Computed values

We ran DFT (PBE) on Ga5AlP6 (space group P3m1) (+1% uniaxial strain along [1-100]) and found that its hole mass (harmonic mean over directions) is 0.264 m_e, its energy relative to the unstrained cell is 0.812 meV/atom and its uniaxial stress, positive in tension is 1.332 GPa. When rhombohedral LaGaO$_{3}$ is calculated with DFT (PBE) (remark: doubtful), the hole mass (harmonic mean over directions) is 1.374 m_e. We ran MS2 on Al3PAsSb (space group P3m1) and found that its hole mass (harmonic mean over directions) is 0.285 m_e. When ordered CdS$_{0.5}$Se$_{0.5}$ (space group Cm) is calculated with DFT (PBEsol), the hole mass (harmonic mean over directions) is 0.266 m_e. Experiment gives unstrained TiO2 (anatase, I41/amd) a hole mass of 0.8 m_e. We ran PW91 on TiO$_{2}$ (space group Fm$\bar{3}$m) (in the ZrO$_{2}$ lattice) and found that its hole mass (harmonic mean over directions) is 0.572 m_e. When Ga4AlP5 (space group I-4m2) is calculated with DFT (PBE), the hole mass (harmonic mean over directions) is 0.230 m_e. We ran rev-vdW-DF2 on Ge4SSe2Te (space group Pm) (-2% uniaxial strain along [010]) and found that its hole mass (harmonic mean over directions) is 0.760 m_e, its energy relative to the unstrained cell is 1.634 meV/atom and its uniaxial stress, positive in tension is -1.063 GPa. When In$_{2}$GeSiO$_{7}$ (space group Cm) is calculated with DFT (PBE) (remark: doubtful), the hole mass (harmonic mean over directions) is 2.327 m_e. When Li$_{3}$PbGaTe$_{4}$ (space group P$\bar{4}$3m) is calculated with PW91 (remark: doubtful), the hole mass (harmonic mean over directions) is 0.512 m_e. We ran PBE+D3(BJ) on W$_{3}$MoS$_{4}$Se$_{4}$ (space group P3m1) (uniaxial [1$\bar{1}$00] strain of -2.4%) and found that its hole mass (harmonic mean over directions) is 0.890 m_e, its energy relative to the unstrained cell is 7.588 meV/atom and its uniaxial stress, positive in tension is -5.447 GPa. We ran r²SCAN+rVV10 on Sr$_{2}$ZrSnO$_{6}$ (space group P4mm) (remark: doubtful) and found that its hole mass (harmonic mean over directions) is 1.365 m_e. When Si2N2O (space group Cmc21) (-2.4% biaxial strain in the (001) plane, other dimensions held) is calculated with DFT-LDA (remark: doubtful), the hole mass (harmonic mean over directions) is 4.475 m_e. When pyrite-type MgTe$_{2}$ (ε$_{biax}$ = +1.5% in the (111) plane) is calculated with DFT (PBEsol) (remark: doubtful), the hole mass (harmonic mean over directions) is 0.532 m_e. When Rb$_{3}$K$_{3}$Au$_{2}$O$_{2}$ (space group P$\bar{4}$m2) is calculated with DFT (PBE) (remark: doubtful: the gap is so narrow that the bands may be inverted), the hole mass (harmonic mean over directions) is 1.069 m_e. We ran GFN1-xTB (tight binding) on ordered Ge$_{0.3125}$Si$_{0.6875}$ (space group Pm) (ε$_{biax}$ = +1% in the (001) plane) and found that its hole mass (harmonic mean over directions) is 0.243 m_e, its energy relative to the unstrained cell is 2.347 meV/atom and its mean in-plane stress, positive in tension is 1.627 GPa. We ran DFT (PBEsol) on a 2D slab of MoSe$_{2}$ (strained +1.5% along both in-plane axes) and found that its hole mass (harmonic mean over directions) is 0.599 m_e, its energy relative to the unstrained cell is 5.753 meV/atom and its mean in-plane stress, positive in tension is 2.041 N/m.